CaCoS2O8 (C2/m) was studied in PBEsol+DMFT, where its maximum long-time d-shell magnetic moment in the paramagnetic phase equals 2.886 μB and its largest instantaneous d-shell magnetic moment equals 2.906 μB. Within r²SCAN, Mo2WRu4Co (#12) (at 2.5 GPa) is found to have a longest center-to-vertex distance in the Ru coordination polyhedron of 2.713 angstrom and a dilatation ΔV/V of -0.800 %. Nb2PtAl3 (#194) was studied in SevenNet-l3i5 (machine-learned potential) (remark: without LO-TO splitting), where its highest Γ-point phonon frequency equals 548 1/cm. W2MoSe6 (P-6m2) was studied in r2SCAN+D3(BJ), where its V/N equals 21.1 Å3/atom. Al2SSe2 (#109) (ε_[110] = -1.2%, uniaxial) was studied in HSE06, where its theoretical band gap Eg equals 3.59 eV. Within PBEsol, Fe2Pd9Bi (#139) (at 7.5 GPa) (remark: not the ground state) is found to have a unit cell dimension a of 5.471 angstrom, a c lattice constant of 23.11 angstrom, a crystallographic density Dx of 12.28 g/cm3, a mean NN distance of 2.690 angstrom, a min. Bi–1NN distance of 2.736 angstrom and a longest center-to-vertex distance in the Bi coordination polyhedron of 2.783 angstrom. AuAsSe (#11) was studied in LDA, where its V/N equals 19.9 Å3/atom. Within HSEsol, MgScTa (#107) is found to have a theoretical band gap Eg of 0.00 eV.